formula; system; functional; remark; result
CCHCHCC_ads → CHCHCC_ads + C_ads on Mo2N(001) (β phase, Mo/N surface termination); -; harmonic transition-state theory on rev-vdW-DF2; this method missed its lab check on barriers; "log10 of the forward rate constant in s⁻¹ (200 °C) 4.2; log10 of the forward rate constant in s⁻¹ (300 °C) 5.6; log10 of the forward rate constant in s⁻¹ (400 °C) 6.6; log10 of the backward rate constant in s⁻¹ (300 °C, per site at unit coverages) 1.3"
amorphous GaZnO_x (Ga/Zn = 2/1); "O atom (bonded to 3 Ga; 3.75 Å from the defect) at interstitial H (charge +1; as a hydroxyl; nearest metals Ga at 2.4 Å, Zn at 2.5 Å, Zn at 2.5 Å, Ga at 2.7 Å and Ga at 2.8 Å)"; LAK on r²SCAN geometries; "such values missed their lab check; a learned potential made the glass"; quadrupole coupling C_Q of ¹⁷O 5.66 MHz